First-principles data

HSE gives Na2ZnRhO4 in P2/c a calculated energy band gap of 1.69 eV.

HSE predicts that Hg2Cd3SeS4 in I-4m2, no. 119 has a N_v*K* for holes (HSE06) of 1.2, a smallest principal hole effective mass (HSE06) of 0.75 mₑ, a HSE06 hole effective mass along the heaviest direction of 6.91 mₑ, a min[E_VB1(k) − E_VB2(k)] for the top two valence bands near the VBM (HSE06) of 0.07 eV, an assured hole Fermi surface complexity factor (HSE06) of 1.2 and an assured hole density-of-states effective mass (HSE06) of 1.18 mₑ.

r²SCAN predicts that a Co_i center in zirconium gallium carbide Zr5Ga2C3 in R-3m, no. 166 has a binding energy of a single interstitial Co atom of 0.02 eV, a volume occupied by a single inserted Co atom of 4.6 Å³ and a difference in total cell magnetic moment (with minus without one interstitial Co atom) of 1.64 μ_B.

r²SCAN predicts that the zirconium titanium telluride ZrTi2Te in Cmcm, no. 63 has a ΔE for the lowest-energy site swap of two unlike atoms of 0.75 eV.

r²SCAN gives the (112) surface plane of cobalt beryllium germanide Co4Be3Ge in P4/mmm, no. 123 (remark: on (112), N next to Co, H to Be and Co) a r2SCAN energy of NH3 fragments coadsorbed on neighboring sites of -1.44 eV.

r²SCAN predicts that the mercury zinc sulfide HgZn2S3 in Fdd2, no. 43 has a ρ_calc of 5.51 g/cm³, an energy relative to competing phases of 21 meV/atom and a cohesive energy of 2.76 eV atom⁻¹.

r²SCAN gives a Vac_Rh^0 center in Sc-Rh-Cd compound ScRh2Cd in Fm-3m, no. 225 (μ_Rh at the Rh-rich limit) an E_form of 0.99 eV.

r²SCAN+rVV10 gives CuAl3P2Se2 in P-4m2, no. 115 a V/N of 20.9 Å³/atom.

r²SCAN gives the Pr-Ir-Al compound Pr2Ir3Al in P6_3/mmc, no. 194 a shear modulus of elasticity of 62 GPa and a Young's modulus of 165 GPa.

HSE gives the silver zinc gallium fluoride Ag2ZnGaF7 in Imma, no. 74 a calculated energy band gap of 3.53 eV.

G0W0@r²SCAN predicts that the yttrium aluminum nitride YAlN2 in Pmc2_1, no. 26 has a calculated G0W0 band gap of 2.88 eV.

r²SCAN predicts that the (10-13) surface plane of hafnium titanium nitride HfTiN in P-3m1, no. 164 has a vacuum work function of 3.42 eV.

r²SCAN+rVV10 gives a Vac_Te^0 center in In4GeTe4 in I-4, no. 82 a ΔM_tot per vacancy of 0.00 μ_B.

r²SCAN gives Rb2ThSi3O9 in P6_3/m, no. 176 a flatness of the Wulff construction of 1 and a fraction of the Wulff shape covered by the predominant {hkl} family of 61 %.

r²SCANh gives Ba8Ca8La8Bi7AsO48 in C2/m a V/N of 15.1 Å³/atom.

the study of adsorption in HSE06+D4 (starting from r²SCAN's structures) gives the (113) surface plane of thorium nickel silicide ThNi5Si3 in Cmcm, no. 63 a HSE06+D4 adsorption energy of hydrogen of -0.92 eV, a HSE06-D4 adsorption energy of CO of -2.19 eV and a ΔΔE_ads(H − CO) with the D4-corrected HSE06 hybrid functional of 1.27 eV.

r²SCAN+rVV10 gives the (01-12) surface plane of Sb3S2 in R-3m, no. 166 a vacuum work function of 4.88 eV.

r²SCAN gives the chromium cobalt phosphide CrCoP in Pnma, no. 62 a calculated energy band gap of 0.00 eV.

r²SCAN predicts that the (110) surface of UTi3Tc4 in Pmmm has a surface energy per unit area of 2.37 J/m².

r²SCAN predicts that a dilute F solute in TaV2C in Cmcm has a solution energy of F on the C site of -0.21 eV, a solution energy of F on the C site at saturation of 4.31 eV and a volume change per F atom substituting for C of 4.0 Å³.

r²SCAN+rVV10 gives the tantalum sulfide Ta3S4 in P6_3/m, no. 176 an enthalpy of formation of -1.16 eV atom⁻¹.

r²SCAN gives AgAlTeSe in I2_12_12_1, no. 24 a high-frequency dielectric constant ε_∞ (r2SCAN) of 6.89.

r²SCAN predicts that the yttrium tin germanide YSnGe in Cmcm, no. 63 has an enthalpy of formation of -0.68 eV atom⁻¹.

r²SCAN+rVV10 gives a neutral Hg vacancy in CuHg2AlTe4 in Pmn21 (Hg-rich) an E_form of 0.78 eV.